r2SCAN run on Nd7ThB48 [Pm-3m] finished: width of the clear window above the lowest plasmon = 0.00 eV, width of the hyperbolic range of photon energy = 0.00 eV, chroma C* = 28, lightness L* = 44, redness a* = 16, yellowness b* = -23
r2SCAN+rVV10 run on AgCuZnGaSe4 [I-4] finished: width of the clear window above the lowest plasmon = 0.00 eV, width of the hyperbolic range of photon energy = 0.01 eV, chroma C* = 11, lightness L* = 49, redness a* = -5, yellowness b* = -9
r2SCAN run on cubic Li8Cu16GaSi7 [#225] finished: width of the clear window above the lowest plasmon = 0.00 eV, width of the hyperbolic range of photon energy = 0.00 eV, chroma C* = 48, lightness L* = 63, redness a* = 48, yellowness b* = -6
r2SCAN run on Y6Bi2O6Te [I4/mmm] finished: width of the clear window above the lowest plasmon = 0.85 eV, width of the hyperbolic range of photon energy = 1.55 eV, chroma C* = 21, lightness L* = 40, redness a* = 7, yellowness b* = -19
r2SCAN run on hexagonal La2NdTe3 [#189] finished: width of the clear window above the lowest plasmon = 0.42 eV, width of the hyperbolic range of photon energy = 0.00 eV, chroma C* = 8, lightness L* = 55, redness a* = 0.00, yellowness b* = -8
r2SCAN+rVV10 run on cubic Sr3SbO [#221] finished: width of the clear window above the lowest plasmon = 0.79 eV, width of the hyperbolic range of photon energy = 0.00 eV, chroma C* = 33, lightness L* = 34, redness a* = 12, yellowness b* = -31
r2SCAN run on cubic KWO3 [#221] finished: width of the clear window above the lowest plasmon = 1.66 eV, width of the hyperbolic range of photon energy = 0.00 eV, chroma C* = 113, lightness L* = 88, redness a* = -6, yellowness b* = 113
r2SCAN run on Rb3AgAu3 [Imm2] finished: width of the clear window above the lowest plasmon = 0.00 eV, width of the hyperbolic range of photon energy = 0.28 eV, chroma C* = 7, lightness L* = 64, redness a* = 3, yellowness b* = -6
r2SCAN+rVV10 run on tetragonal Cu2ZnBeTe4 [#121] finished: width of the clear window above the lowest plasmon = 0.36 eV, width of the hyperbolic range of photon energy = 0.00 eV, chroma C* = 28, lightness L* = 36, redness a* = 26, yellowness b* = -13
r2SCAN run on trigonal CuZnSe2 [#156] finished: width of the clear window above the lowest plasmon = 0.59 eV, width of the hyperbolic range of photon energy = 0.00 eV, chroma C* = 19, lightness L* = 32, redness a* = -5, yellowness b* = -18
r2SCAN run on triclinic C17H50Br [#1] finished: width of the clear window above the lowest plasmon = 7.30 eV, width of the hyperbolic range of photon energy = 0.95 eV, chroma C* = 43, lightness L* = 46, redness a* = 8, yellowness b* = 42
r2SCAN run on tetragonal PbCuOSe [#139] finished: width of the clear window above the lowest plasmon = 0.53 eV, width of the hyperbolic range of photon energy = 0.60 eV, chroma C* = 31, lightness L* = 58, redness a* = 16, yellowness b* = 27
r2SCAN run on YSnSe3 [Imm2] finished: width of the clear window above the lowest plasmon = 0.03 eV, width of the hyperbolic range of photon energy = 0.47 eV, chroma C* = 4, lightness L* = 60, redness a* = 4, yellowness b* = -1
r2SCAN run on cubic SrNbO3 finished: width of the clear window above the lowest plasmon = 0.51 eV, width of the hyperbolic range of photon energy = 0.00 eV, chroma C* = 86, lightness L* = 67, redness a* = 47, yellowness b* = 72
r2SCAN run on rhombohedral Li12Ca2La2Te3 [#166] finished: width of the clear window above the lowest plasmon = 0.00 eV, width of the hyperbolic range of photon energy = 0.00 eV, chroma C* = 34, lightness L* = 87, redness a* = -7, yellowness b* = 33
r2SCAN run on 2H-TaS2 [P63/mmc] finished: width of the clear window above the lowest plasmon = 0.74 eV, width of the hyperbolic range of photon energy = 0.66 eV, chroma C* = 9, lightness L* = 55, redness a* = 3, yellowness b* = -8